First-principles data

We ran LDA on r2SCAN+rVV10 geometries on a short-circuited TiN(001)/PbZr0.5Ti0.5O3(001)/TiN(001) heterostructure with PbZr0.5Ti0.5O3 in the tetragonal P4mm phase (16 cation planes thick, ending in (Zr,Ti)O2 below and PbO above, ordered alloy, rock-salt TiN strained to fit the film, abrupt single-domain model, polarized toward the top interface) (remark: not checked against measurements; the electrode is strained by up to 5.5%; sensitive to spin; a band edge may be pinned at the Fermi level) and found that its normal component of the electric field within the film (negative if directed against the polarisation) is -0.1 MV/cm.
When a shorted capacitor of wurtzite Al0.86B0.14N (0001) between N-ended TiN(111) electrodes (8 cation planes thick, ordered alloy with zigzag chains of the rarer cation, rock-salt TiN strained to fit the film, single domain) is calculated with LDA on r2SCAN+rVV10 geometries (remark: not checked against measurements; an electrode reconstructed; an interface reacted), the normal component of the electric field within the film (negative if directed against the polarisation) is -0.3 MV/cm.
When a wurtzite-phase ZnO(0001) film with top and bottom IrAl(110) electrodes shorted together (8 cation planes thick, CsCl-type IrAl strained to fit the film, abrupt single-domain model) is calculated with LDA on r2SCAN+rVV10 geometries (remark: not checked against measurements; the electrode is strained by up to 6.5%; an electrode reconstructed; a band edge is near the Fermi level in r2SCAN+rVV10, so carriers may spill into the film), the normal component of the electric field within the film (negative if directed against the polarisation) is 1.6 MV/cm.
We ran r2SCAN+rVV10 on the short-circuited W(110)/Pca2_1-Hf0.5Zr0.5O2(001)/W(110) heterostructure (8 cation planes thick, ordered alloy, bcc W strained to fit the film, abrupt single-domain model, polarization counted from cubic fluorite, with Mo in place of the metal of the electrode's first plane at its top interface, polarized toward the top interface) (remark: not checked against measurements) and found that its normal component of the electric field within the film (negative if directed against the polarisation) is 0.5 MV/cm.